[r2SCAN ΔSCF on r2SCAN+rVV10 geometries] bare Rh(111), C atom (bonded to 2 H, O and C; one of 4 alike) of intact adsorbed Si(OEt)4, coverage 1.01 per nm² (remark: its lab check passed, but had no case like this; the hole is probably overscreened in this small cell): Fermi-referenced C 1s XPS binding energy calibrated to a single measured peak = 286.74 eV
[ωB97X-D3(BJ)] the gas-phase reaction MoH2Cp2 + Si(OH)(NH2)3 → MoH(OSi(NH2)3)Cp2 + H2, second reactant: a molecular model of a silanol on nitride; surface modeled: silicon nitride: Mo-O distance (new bond, first product) = 2.05 Å, Mayer bond order between the newly bonded Mo and O atoms in the first product = 0.65, Hirshfeld atomic charge of molybdenum in product 1 = 0.51 e, interatomic distance for the second product's new H-H bond = 0.76 Å, H–H Mayer bond order (newly formed bond, second product) = 1.00